First-principles data

- Si4CSnGe2 in Cm: DFT-HSE06 N(E) within ~0.4 eV of EF 0.082 states/eV per atom
- ZrNbMn4 in P-3m1, (10-10) surface, 4.2 Å film: DFT-r2SCAN vacuum work function 3.7 eV